With rev-vdW-DF2, we obtain for monoclinic FeAs$_{4}$ (space group C2/m) an electronic density of states near the Fermi level (within about 0.2 eV) of 0.075 states/eV per atom.
Calculations on H$_\text{i}^{0}$ in orthorhombic Na$_{3}$POS$_{3}$ (sodium trithiophosphate) (space group Cmc2$_{1}$) (32-atom supercell) with HSE yield a maximum atomic displacement in the host lattice of 0.503 Å.
With HSE, we obtain for the (11-20) surface of Hf4InGaN2 (space group P-6m2) (6.4 Å film) a calculated band gap of 0.00 eV.
Calculations on Ni substituting for Ga in D03 Fe3Ga (space group Fm-3m) (12.5% Ni) with vdW-DF2 yield an electronic density of states near the Fermi level (within about 0.4 eV) of 1.084 states/eV per atom, a degree of spin polarisation around E$_{F}$ of -42.89 %, a total spin magnetic moment of the cell of 52.08 Bohr magnetons and a maximum site-projected spin moment of 2.386 Bohr magnetons.
With HSE, we obtain for Zn$_\text{Ag}$ (site 3 of 4) in triclinic Ag$_{2}$F$_{5}$ (space group P$\bar{1}$) (sublattice concentration 1/8) an electronic density of states near the Fermi level (within about 0.4 eV) of 0.097 states/eV per atom.
Calculations on the (010) surface of Be2Zn3SSe4 (space group Cm) (7.6 Å film) with HSE yield an average nearest-neighbor distance of 2.220 Å, a separation of the film's two opposite outermost atomic planes of 6.268 Å and a minimum distance between any two atoms of 2.021 Å.
Calculations on trigonal PdAuIn$_{2}$ (space group P$\bar{3}$m1) with MACE-MPA-0 (machine-learned potential) (remark: without LO-TO splitting) yield a highest-frequency Γ mode without LO–TO splitting of 159 cm^-1.
With r²SCAN, we obtain for V$_\text{Ac}^{0}$ (next to 1 N and 3 O) in trigonal Ac$_{2}$NOCl (space group P3m1) (30-atom supercell) a mean outward relaxation of the nearest neighbours around the defect of 0.475 Å and a maximum atomic displacement in the host lattice of 0.482 Å.
With r²SCAN, we obtain for SnGe4Se3Te2 (space group I4mm) a mean atomic volume of 25.8 A^3/atom.
Calculations on Sc$_\text{In}^{0}$ (site 1 of 2) in monoclinic ScInGaN$_{3}$ (space group C2) (36-atom cell, chemical potentials of the pure elements) with GGA-PBEsol yield a ΔE$_{f}$ of -4.38 eV.
With GGA-PBEsol, we obtain for orthorhombic Ag$_{2}$HgSiSe$_{2}$Te$_{2}$ (space group Aem2) a median optical transition energy of 2.892 eV.
With mBEEF, we obtain for the (10$\bar{1}$0) face of hexagonal Sc$_{2}$HfB$_{6}$ (space group P6/mmm) (thickness t = 18.8 Å) an electronic density of states near the Fermi level (within about 0.2 eV) of 0.275 states/eV per atom.